Be–Sc pair (neutral atoms, isolated), lowest-energy electronic solution found, classical scattering integral over the repulsive part of the pair potential, energy as ECM / scalar-relativistic LDA (remark: not checked against measurements) / momentum-transfer cross section (at 100 eV) 1.82 Å² / momentum-transfer cross section (at 300 eV) 0.904 Å² / momentum-transfer cross section (at 1000 eV) 0.355 Å² / momentum-transfer cross section (at 3000 eV) 0.131 Å²
Ca–Fe pair (neutral atoms, isolated), lowest-energy electronic solution found, classical scattering integral over the repulsive part of the pair potential, energy as ECM / scalar-relativistic LDA (remark: not checked against measurements) / momentum-transfer cross section (at 100 eV) 2.88 Å² / momentum-transfer cross section (at 300 eV) 1.78 Å² / momentum-transfer cross section (at 1000 eV) 0.973 Å² / momentum-transfer cross section (at 3000 eV) 0.472 Å²
an isolated pair of neutral C and Se atoms, lowest electronic state found, classical scattering by the repulsive part of the potential, by centre-of-mass energy / scalar-relativistic CCSD(T) (remark: not checked against measurements) / momentum-transfer cross section (at 100 eV) 2.36 Å² / momentum-transfer cross section (at 300 eV) 1.31 Å² / momentum-transfer cross section (at 1000 eV) 0.594 Å² / momentum-transfer cross section (at 3000 eV) 0.250 Å²
Mg–Lu pair (neutral atoms, isolated), lowest-energy electronic solution found, classical scattering integral over the repulsive part of the pair potential, energy as ECM / scalar-relativistic ωB97M-V (remark: not checked against measurements) / momentum-transfer cross section (at 100 eV) 3.85 Å² / momentum-transfer cross section (at 300 eV) 2.19 Å² / momentum-transfer cross section (at 1000 eV) 1.12 Å² / momentum-transfer cross section (at 3000 eV) 0.561 Å²
Se–Sn pair (neutral atoms, isolated), lowest-energy electronic solution found, classical scattering integral over the repulsive part of the pair potential, energy as ECM / scalar-relativistic PBE0 (remark: not checked against measurements) / momentum-transfer cross section (at 100 eV) 4.76 Å² / momentum-transfer cross section (at 300 eV) 3.04 Å² / momentum-transfer cross section (at 1000 eV) 1.71 Å² / momentum-transfer cross section (at 3000 eV) 0.893 Å²
He–Ti pair (neutral atoms, isolated), lowest-energy electronic solution found, classical scattering integral over the repulsive part of the pair potential, energy as ECM / scalar-relativistic MP2 (remark: not checked against measurements) / momentum-transfer cross section (at 100 eV) 1.24 Å² / momentum-transfer cross section (at 300 eV) 0.574 Å² / momentum-transfer cross section (at 1000 eV) 0.215 Å² / momentum-transfer cross section (at 3000 eV) 0.0674 Å²
He–Be pair (neutral atoms, isolated), lowest-energy electronic solution found, classical scattering integral over the repulsive part of the pair potential, energy as ECM / scalar-relativistic r2SCAN (remark: not checked against measurements) / momentum-transfer cross section (at 100 eV) 0.545 Å² / momentum-transfer cross section (at 300 eV) 0.187 Å² / momentum-transfer cross section (at 1000 eV) 0.0422 Å²
F–Na pair (neutral atoms, isolated), lowest-energy electronic solution found, classical scattering integral over the repulsive part of the pair potential, energy as ECM / scalar-relativistic PBE0 (remark: not checked against measurements) / momentum-transfer cross section (at 100 eV) 1.88 Å² / momentum-transfer cross section (at 300 eV) 0.929 Å² / momentum-transfer cross section (at 1000 eV) 0.407 Å² / momentum-transfer cross section (at 3000 eV) 0.156 Å²
Mn–Sr pair (neutral atoms, isolated), lowest-energy electronic solution found, classical scattering integral over the repulsive part of the pair potential, energy as ECM / scalar-relativistic PBE0 (remark: not checked against measurements) / momentum-transfer cross section (at 100 eV) 3.79 Å² / momentum-transfer cross section (at 300 eV) 2.39 Å² / momentum-transfer cross section (at 1000 eV) 1.32 Å² / momentum-transfer cross section (at 3000 eV) 0.663 Å²
Li–Na pair (neutral atoms, isolated), lowest-energy electronic solution found, classical scattering integral over the repulsive part of the pair potential, energy as ECM / scalar-relativistic PBE0 (remark: not checked against measurements) / momentum-transfer cross section (at 100 eV) 1.23 Å² / momentum-transfer cross section (at 300 eV) 0.534 Å² / momentum-transfer cross section (at 1000 eV) 0.167 Å² / momentum-transfer cross section (at 3000 eV) 0.0506 Å²
Ge–Nb pair (neutral atoms, isolated), lowest-energy electronic solution found, classical scattering integral over the repulsive part of the pair potential, energy as ECM / scalar-relativistic ωB97M-V (remark: not checked against measurements) / momentum-transfer cross section (at 100 eV) 4.37 Å² / momentum-transfer cross section (at 300 eV) 2.70 Å² / momentum-transfer cross section (at 1000 eV) 1.45 Å² / momentum-transfer cross section (at 3000 eV) 0.783 Å²
Ne–Pb pair (neutral atoms, isolated), lowest-energy electronic solution found, classical scattering integral over the repulsive part of the pair potential, energy as ECM / scalar-relativistic Hartree-Fock (remark: not checked against measurements) / momentum-transfer cross section (at 100 eV) 3.81 Å² / momentum-transfer cross section (at 300 eV) 2.30 Å² / momentum-transfer cross section (at 1000 eV) 1.17 Å² / momentum-transfer cross section (at 3000 eV) 0.573 Å²
Kr–Sb pair (neutral atoms, isolated), lowest-energy electronic solution found, classical scattering integral over the repulsive part of the pair potential, energy as ECM / scalar-relativistic r2SCAN (remark: not checked against measurements) / momentum-transfer cross section (at 100 eV) 5.37 Å² / momentum-transfer cross section (at 300 eV) 3.28 Å² / momentum-transfer cross section (at 1000 eV) 1.81 Å² / momentum-transfer cross section (at 3000 eV) 0.943 Å²
an isolated pair of neutral Be and Cr atoms, lowest electronic state found, classical scattering by the repulsive part of the potential, by centre-of-mass energy / scalar-relativistic Hartree-Fock (remark: not checked against measurements) / momentum-transfer cross section (at 100 eV) 1.76 Å² / momentum-transfer cross section (at 300 eV) 0.906 Å² / momentum-transfer cross section (at 1000 eV) 0.366 Å² / momentum-transfer cross section (at 3000 eV) 0.141 Å²
Si–Tc pair (neutral atoms, isolated), lowest-energy electronic solution found, classical scattering integral over the repulsive part of the pair potential, energy as ECM / scalar-relativistic MP2 (remark: not checked against measurements) / momentum-transfer cross section (at 100 eV) 3.66 Å² / momentum-transfer cross section (at 300 eV) 2.24 Å² / momentum-transfer cross section (at 1000 eV) 1.11 Å² / momentum-transfer cross section (at 3000 eV) 0.532 Å²
Cl–Ti pair (neutral atoms, isolated), lowest-energy electronic solution found, classical scattering integral over the repulsive part of the pair potential, energy as ECM / scalar-relativistic MP2 (remark: not checked against measurements; less sure, as one determinant describes the pair poorly) / momentum-transfer cross section (at 100 eV) 3.26 Å² / momentum-transfer cross section (at 300 eV) 1.93 Å² / momentum-transfer cross section (at 1000 eV) 0.915 Å² / momentum-transfer cross section (at 3000 eV) 0.406 Å²